Calculated properties

Crystal	System	Method	Remark	Reaction energy (each species adsorbed separately) [eV]
reaction Al(CH3CH(CH2)CH3)(acac)* → Al(acac)* + CH3CH(CH2)CH3* on Al-terminated RuAl(100)	acac: acetylacetonate	RPBE//rev-vdW-DF2	this method puts whole depositions too far uphill	0.72